First-principles data

We ran r²SCAN on Bi2ZnO6 (P-31m, No. 162) and found that its mh (∥ ab) is 12 m0 and its hole effective mass along c is 1.6 m0.
We ran r2SCAN+U+rVV10 on InCrCl4 (C2/c, No. 15) and found that its hole eff. mass (8° from [101]) is 1.2 m0, its hole effective mass along [010] is 2.3 m0 and its hole eff. mass (18° from [10−1]) is 5.7 m0.